{"formula": "Sc4PdAg3", "sg": "P4/mmm", "xc": "WC", "DOS near EF (about ±0.2 eV) [states/eV per atom]": 0.845}